Calculated properties

At the GGA-PBEsol level, v_N⁰ (next to 6 Ti) in triclinic HfN6Ti4Zr (P-1) (24-atom supercell, referenced to the pure elements) (remark: doubtful: it relaxed to a cell whose proportions differ from the given one's by over 8%) shows an energy of formation of 2.8 eV.